First-principles data

CuZn2P2O8 (P-1), Hg substituting for Zn, 1 in 4
functional: GGA-PBEsol
net spin magnetic moment per cell: 2 μ_B
highest spin magnetic moment among all atomic sites: 0.624 μ_B

ZrS3 (P21/m), Ag_{Zr}, 25% Ag
functional: rev-vdW-DF2
remark: doubtful
net spin magnetic moment per cell: 0.447 μ_B
highest spin magnetic moment among all atomic sites: 0.075 μ_B

cubic perovskite SrSiO3, Er_{Sr}, 25% Er
functional: optB88-vdW+U
remark: doubtful
net spin magnetic moment per cell: 2.583 μ_B
highest spin magnetic moment among all atomic sites: 2.550 μ_B

LiFeSn2O6 (C2/c), Cd_{Fe}, 1 in 4
functional: HLE16
remark: not the ground state
net spin magnetic moment per cell: 15.99 μ_B
highest spin magnetic moment among all atomic sites: 3.960 μ_B

MgGaSnN3 (Cc), V_{Sn}^0, 36-atom cell
functional: r²SCAN
net spin magnetic moment per cell: 4 μ_B
highest spin magnetic moment among all atomic sites: 0.694 μ_B

Rb2VF4 (I4/mmm), Vac_{Rb}^0, 28-atom cell
functional: GGA-PBEsol
remark: doubtful
net spin magnetic moment per cell: 0.090 μ_B
highest spin magnetic moment among all atomic sites: 2.146 μ_B

SrIn2N2 (P63/mmc), V_{In}^0, 40-atom cell
functional: GGA-PBEsol
net spin magnetic moment per cell: 1 μ_B
highest spin magnetic moment among all atomic sites: 0.296 μ_B

SrCaNI (R3m), neutral Ca interstitial, 28-atom cell
functional: GGA-PBEsol
remark: doubtful: the moment doesn't fit the electron count, so bands are partly filled on this k-mesh
net spin magnetic moment per cell: 1.496 μ_B
highest spin magnetic moment among all atomic sites: 0.127 μ_B

Sc2InAlN4 (P4/mmm), V_{In}^0, 32-atom cell
functional: GGA-PBEsol
remark: doubtful
net spin magnetic moment per cell: 0.328 μ_B
highest spin magnetic moment among all atomic sites: 0.046 μ_B

Mg2CuTeO6 (P1), neutral O vacancy (site 1 of 6), 30-atom cell
functional: r²SCAN
net spin magnetic moment per cell: 3 μ_B
highest spin magnetic moment among all atomic sites: 0.691 μ_B

Mg2Cd3S4Se (R3m), Mn_{Cd} (site 3 of 3), 16.7% Mn
functional: GGA-PBEsol
net spin magnetic moment per cell: 5 μ_B
highest spin magnetic moment among all atomic sites: 4.253 μ_B

GeSb4STe6 (P-3m1), Ti_{Sb} (next to 6 Te), 1 in 16
functional: r2SCAN+rVV10
net spin magnetic moment per cell: 1 μ_B

TlSn2Br5 (Fmmm), Cd_{Tl}, 1 in 4
functional: LDA
net spin magnetic moment per cell: 0.997 μ_B
highest spin magnetic moment among all atomic sites: 0.303 μ_B

Mn7Fe (Fm-3m), Co substituting for Mn (next to 12 Mn), 1 in 28
functional: GGA-PBEsol
remark: doubtful
net spin magnetic moment per cell: 1.326 μ_B

Ag3MnP2O8 (P-1), V_{P}^0, 42-atom cell
functional: GGA-PBEsol
remark: doubtful: the cell isn't fully relaxed
net spin magnetic moment per cell: 7 μ_B
highest spin magnetic moment among all atomic sites: 2.735 μ_B

CdZnSi2P4 (I-4), Au_{Cd}, 1 in 5
functional: LDA
remark: doubtful
net spin magnetic moment per cell: 0.235 μ_B
highest spin magnetic moment among all atomic sites: 0.046 μ_B

double perovskite Sr2AlNbO6, P_{O}, 1 in 24
functional: r²SCAN
net spin magnetic moment per cell: 1 μ_B
highest spin magnetic moment among all atomic sites: 0.358 μ_B

Ba7F12Cl2 (P-6), Se_{Cl} (18-fold site), 1 in 4
functional: r²SCAN
net spin magnetic moment per cell: 1 μ_B

YMnGeO5 (P-1), Sb substituting for Ge, 1 in 4
functional: r2SCAN+rVV10
net spin magnetic moment per cell: 1 μ_B
highest spin magnetic moment among all atomic sites: 4.259 μ_B

Mg2Cd3Se5 (Cm), Sb_{Se} (site 1 of 5), 1 in 15
functional: r²SCAN
net spin magnetic moment per cell: 1 μ_B
highest spin magnetic moment among all atomic sites: 0.304 μ_B

Cd7Se6Te (I-4m2), As_{Se} (site 2 of 3), 1 in 12
functional: TASK
remark: doubtful
net spin magnetic moment per cell: 0.418 μ_B
highest spin magnetic moment among all atomic sites: 0.139 μ_B

Cd4Hg4S5Te3 (Pm), As_{Te} (site 1 of 3), 1 in 6
functional: LDA
remark: doubtful: the moment doesn't fit the electron count, so bands are partly filled on this k-mesh
net spin magnetic moment per cell: 0.660 μ_B
highest spin magnetic moment among all atomic sites: 0.213 μ_B

chalcopyrite CuBSe2 (I-42d), Bi_{Se}, 5% Bi
functional: GGA-PBEsol
remark: doubtful
net spin magnetic moment per cell: 0.332 μ_B
highest spin magnetic moment among all atomic sites: 0.035 μ_B

IrCo2Al3 (P4/mmm), In_{Ir}, 1 in 4
functional: LDA
remark: doubtful
net spin magnetic moment per cell: 0.000 μ_B

CaP4 (P21/c), neutral P vacancy (4-fold site), 30-atom cell
functional: LMBJ
net spin magnetic moment per cell: 1 μ_B
highest spin magnetic moment among all atomic sites: 0.292 μ_B

KTaO3 (C2/m), Hf_{Ta}, 1 in 6
functional: r²SCAN
net spin magnetic moment per cell: 1 μ_B
highest spin magnetic moment among all atomic sites: 0.503 μ_B

Al2O3 (Cm), neutral Al vacancy, 30-atom cell
functional: LAK
net spin magnetic moment per cell: 3 μ_B
highest spin magnetic moment among all atomic sites: 0.804 μ_B

NiWO4 (P2/c), As substituting for W, 25% As
functional: ωB97X
remark: not the ground state
net spin magnetic moment per cell: 7 μ_B
highest spin magnetic moment among all atomic sites: 1.715 μ_B

Na2H4NiSe2O10 (P-1), Nb_{Se}, 1 in 4
functional: GGA-PBEsol
net spin magnetic moment per cell: 3 μ_B
highest spin magnetic moment among all atomic sites: 1.589 μ_B

CsCo2Se2 (I4/mmm), Zn_{Co}, 25% Zn
functional: PBEsol+SOC
remark: doubtful: the result may owe much to the strain of another method's geometry
net spin magnetic moment per cell: 6.951 μ_B
highest spin magnetic moment among all atomic sites: 1.979 μ_B
largest absolute orbital contribution to an atom's magnetic moment: 0.189 μ_B

KLaSiSe4 (P21), Bi_{Si}, 1 in 4
functional: r2SCAN+rVV10
net spin magnetic moment per cell: 1 μ_B
highest spin magnetic moment among all atomic sites: 0.248 μ_B

NaLi2AcP2 (P-3m1), H_{i}^0, 54-atom cell
functional: M05
remark: doubtful
net spin magnetic moment per cell: 1 μ_B